- gaseous OtBu, name: tert-butoxyl radical: G0W0@ωB97X-D3(BJ)//ωB97X-D3(BJ) (remark: not checked against measurements) electron binding energy of occupied level 19, numbered downward from the highest with degenerate levels taken together 31.7 eV
- copper segregated at the W(001)∥TiN(001) coincidence interface, one solute per 0.80 nm² of interface, lattice-matched at 8:9 surface cells with a 45° twist, mismatch strain of -0.2% and -0.2% taken up by TiN: RPBE (remark: the same calculation in r2SCAN missed its lab check; an idealized interface, with no sites tried inside the TiN) Rice-Wang change in work of separation per solute atom, solute on the TiN fracture surface (negative if embrittling) 2.67 eV
- amorphous In-Ga oxide (In:Ga = 1:2), In atom (bonded to 5 O; 2.99 Å from the defect) at interstitial H (charge -1; as a hydroxyl; nearest metals Ga at 2.5 Å, Ga at 2.6 Å, In at 2.8 Å, In at 3.0 Å and In at 3.1 Å): LAK on r2SCAN geometries (remark: such values missed their lab check, which had only other elements; a learned potential made the glass; metals trap two of the electrons, and in HSE06 such forms are almost never as stable as charge +1; includes a lasting rearrangement of the glass) ¹¹⁵In NMR quadrupolar coupling parameter C_Q 200 MHz
- C (space group Fd-3m), Al on C's site next to Sn on C's site, charge 0, spin 1/2, about Cs symmetry, nucleus: C with 4 C at 1.50 to 1.55 Å, 4.33 Å from the atom with the most spin, mean of 2 alike: PBEsol on HSE06 geometries ¹³C isotropic hyperfine parameter a_iso 16.6 MHz, axial component b of the carbon-13 hyperfine tensor (A∥ = a + 2b) 1.57 MHz, Voronoi atomic spin population ρ 0.016 electrons
- H at an interstitial site near the interface between the MoS₂ monolayer and its amorphous Al₂O₃ overlayer, 0.3 Å from interface 2 on the monolayer MoS₂ side, q = +1: bonded to 1 O, q = -1: bonded to 1 S: HISS (remark: one site in one model; includes a wider rearrangement of the stack; its depth differs with its charge; the same calculation in HSE06 missed its lab check) U_eff = E(q+1) + E(q−1) − 2E(q) at q = 0 -3.20 eV
- non-crystalline In–Ga–Zn oxide with [In]:[Ga]:[Zn] = 10:1:1, In atom (bonded to 5 O; 3.44 Å from the defect) at an O vacancy holding one H (charge +1; as H on metal; the missing O was bonded to 3 In and 1 Ga; nearest metals Ga at 1.8 Å, In at 2.2 Å, In at 2.5 Å, In at 2.8 Å and In at 3.6 Å): HSE06 on r2SCAN geometries (remark: such values missed their lab check, which had only other elements; a learned potential made the glass; the structure isn't a minimum in HSE06) ¹¹⁵In NMR quadrupolar coupling parameter C_Q 180 MHz
- non-crystalline In–Ga–Zn oxide with [In]:[Ga]:[Zn] = 3:2:1, Zn atom (bonded to 3 O and 1 H; to 4 O without the defect; 1.81 Å from the defect) at an O vacancy holding one H (charge -1; as H on metal; the missing O was bonded to 2 In, 1 Ga and 1 Zn; nearest metals Zn at 1.8 Å, Ga at 2.0 Å, In at 2.2 Å, In at 2.6 Å and In at 3.3 Å): r2SCAN meta-GGA (remark: not checked against measurements; a learned potential made the glass; it may ionize in a larger cell; metals trap two of the electrons, and in HSE06 such forms are almost never as stable as charge +1; includes a lasting rearrangement of the glass; without the cell's charged background, about 0.2 eV higher per unit of positive charge; with the core hole its sign may differ) ΔEB(Zn 1s, initial state) with respect to the pristine-film Zn average 1.18 eV, initial-state Zn 1s core-level binding energy shift relative to the same atom in the defect-free structure 1.04 eV
- initially bare Si(111), with adatoms and rest atoms (2×2), after adsorbing 15.6 Br per nm², reaction Br(g) → Br(surface), 1.53 nm² cell: rev-vdW-DF2//r2SCAN+rVV10 (remark: r2SCAN+rVV10 missed its lab check on metals; a rebuilt layer, which a real surface needn't reach) mean reaction energy between zero coverage and this coverage -2.68 eV
- AlN, layered hexagonal, buckling suppressed by constraint, cation-site dopants B (4.17%) and Gd (4.17%), no applied stress, one SQS realization with cell contents Al₄₄B₂Gd₂N₄₈: DFT-LDA (remark: not checked against measurements) total energy difference with respect to the wurtzite phase 237.1 meV per formula unit
- atomic S on the Mo/Si-terminated tetragonal MoSi2(110) surface, lowest-energy site at a coverage of 1.9 S/nm²: BEEF-vdW on rescaled rev-vdW-DF2 geometries (remark: the same calculation in rev-vdW-DF2 missed its lab check on pure metals) binding energy of S on the surface with respect to gaseous H₂S − H₂ (negative when exothermic) -2.00 eV
- Mo Σ5 (001) twist GB (bcc) with Cr, solute coverage of one atom per 0.99 nm²: RPBE (remark: the same calculation in r2SCAN missed its lab check) E_seg,min (from a bulk Mo substitutional site, negative if bound) -0.37 eV
- OH-terminated α-cristobalite SiO₂(101) bearing 4.9 single Si–OH groups per square nanometer, C atom (in C7H11NZr; bonded to 3 H and N; one of 2 alike) of the adsorbed product of the step O-Zr(C5H5)(NMe2)2* + H → O-Zr(C5H5)(NMe2)* + HNMe2 (earlier: ZrCp(NMe2)3 binds at O-H and loses NMe2 as HNMe2), areal coverage of 0.61 per square nanometer: PBEsol ΔSCF on r2SCAN+rVV10 geometries (remark: not checked against measurements; the product may have lower forms) C 1s CLS w.r.t. C coordinated to 3 H and 1 N in the free CpZr(NMe2)3 molecule -0.40 eV
- NH₂/NH-terminated β-Si₃N₄(0001) (6.0 NH₂ nm⁻², 6.0 NH nm⁻²), band of the scissor of NH2 bonded to Si (the higher in wavenumber of 2 such; one mode per cell) at the reacting site before the step N-HfCl(NH2)2* + NH3 → N-Hf(NH2)3* + HCl (earlier: HfCl4 binds at N-H and loses Cl as HCl, then NH3 replaces the grafted group's Cl with NH2, releasing HCl (twice)), lateral cell size 1.5 nm²: rev-vdW-DF2 (remark: such values missed their lab check in r2SCAN+rVV10) harmonic normal-mode frequency 1558 1/cm
- GaAs (space group #216), B_Ga substitutional defect at a 30° Shockley partial with Ga core, Burgers vector 1/6⟨112⟩, line along ⟨110⟩, glide plane (111), core structure: glide set, with its core atoms paired along the line, one defect per 16.0 Å of line: HSE06 on r2SCAN geometries (remark: the same calculation in r2SCAN missed its lab check in Si) defect–dislocation binding energy at EF = EV + 0.42 eV, positive for attraction 0.38 eV, defect–dislocation binding energy at EF = EV + 1.27 eV, positive for attraction 0.38 eV
- bare Rh(100) following sulfur adsorption, 10.5 × 10¹⁴ cm⁻² S added, lateral cell area of 1.15 nm²: r2SCAN+rVV10 (remark: a rebuilt layer, which a real surface needn't reach; its electronic state is in doubt; r2SCAN+rVV10's magnetism here may be an artefact) average Bader charge before modification on lifted surface Rh bonded to 4 added S -0.04 e, average Bader charge after modification on lifted surface Rh bonded to 4 added S 0.37 e, average length of the intact Rh–Rh back bonds before surface modification, for a lifted surface Rh that binds 4 added S 2.678 Å, bond length d_avg after modification (unbroken backbonds to Rh neighbors, lifted surface Rh coordinated to 4 added S) 2.899 Å
- Co (space group #194), unsupported nanowire of diameter 1.19 nm with its axis along [101̄0], made, longitudinal transport at 300 K, 46 atoms per period: RPBE on rescaled PBEsol geometries (remark: not checked against measurements; a lower magnetic state may have been missed) ballistic conductance at E − EF = -0.2 eV 10.8 G₀, ballistic conductance at E − EF = -0.1 eV 13.1 G₀, ballistic conductance at E − EF = +0.1 eV 12.0 G₀, ballistic conductance at E − EF = +0.2 eV 11.3 G₀